r2SCAN+rVV10 run on La3Sb2Se (Immm, no. 71) finished: EFG V_zz (Sb) = -0.62 ×10²¹ V/m², η_Q(Sb) = 0.31, Sb quadrupolar coupling constant C_Q (absolute value) = 8.14 MHz, highest nuclear quadrupole resonance frequency of antimony = 2.40 MHz, EFG V_zz (Se) = -1.49 ×10²¹ V/m², η_Q(Se) = 0.17
DFT-r2SCAN run on HfNTi (C2/m, no. 12) finished: EFG V_zz (Hf) = -3.31 ×10²¹ V/m², η_Q(Hf) = 0.50, Hf quadrupolar coupling constant C_Q (absolute value) = 270 MHz, highest nuclear quadrupole resonance frequency of hafnium = 56.4 MHz, EFG V_zz (Ti) = -0.59 ×10²¹ V/m², η_Q(Ti) = 0.31